When Bi6CoO8(SO4)2 in C2 is calculated with r2SCAN+U and HSE06, the high-frequency dielectric constant is 4.15, the ionic contribution to the dielectric constant is 18.5, the n is 2.04, the birefringence δ is 0.157, the reflectivity below the band gap is 0.117 and the electronic polarizability volume is 44.3 Å³ per formula unit.